Calculated properties

compound & space group & case & functional & result \\
\hline
Au2BaSb2 & P21/m, monoclinic & (100) slab, Sb-terminated, with BaAuSb beneath & r2SCAN+rVV10 & Sb surface-atom displacement along the outward normal, referenced to the slab center 0.10 Å \\
SrTi(BO3)2 & R-3 & (0001) surface, ending in half a plane of Sr over BO3 & r²SCAN & Sr surface-atom displacement along the outward normal, referenced to the slab center -0.73 Å \\
ScFe6Sn6 & P6/mmm & (0001) surface, ending in half a plane of Sn over Sn & r²SCAN & Sn surface-atom displacement along the outward normal, referenced to the slab center 0.10 Å \\
RhCuSiS4 & Imma, orthorhombic & (011) slab, terminated by a half layer of Rh, with Cu beneath & r²SCAN & Rh surface-atom displacement along the outward normal, referenced to the slab center -0.16 Å \\